Calculated properties

We ran HSE06 on N_O–Y_Zr in monoclinic ZrO2 (P21/c, #14) (charge +1, spin 1/2, on the O site with 3 Zr at a mean 2.09 Å, about C1 symmetry, nucleus: Zr with 6 O at 2.07 to 2.28 Å and 1 N at 2.28 Å, 2.28 Å from the atom with the most spin) (remark: the isotropic part is numerically unsure by about 3 MHz; the isotropic part lacks core polarization) and found that its isotropic ⁹¹Zr hyperfine coupling a is 9.96 MHz.

When N_O–Sc_Hf in HfZrO4 (Pc, #7) (polar orthorhombic phase, Hf and Zr in alternate (001) planes, charge +1, spin 1/2, on the O site with 2 Hf and 1 Zr at a mean 2.11 Å, about C1 symmetry, nucleus: Zr with 7 O at 2.04 to 2.44 Å, 3.25 Å from the atom with the most spin) is calculated with r2SCAN on HSE06 geometries (remark: the isotropic part is numerically unsure by about 3 MHz; the isotropic part lacks core polarization; in a test radical the isotropic part was over 25% off the all-electron value), the isotropic ⁹¹Zr hyperfine coupling a is -13.1 MHz.